DFT results

According to r2SCAN+rVV10 with HSE06 band edges, a β-FeSi2(201)/TiO2(100) [P42/mnm] heterostructure has a valence band offset ΔEv (positive if lower in TiO2) of 2.73 eV and a conduction band offset ΔEc (positive if lower in TiO2) of 0.982 eV.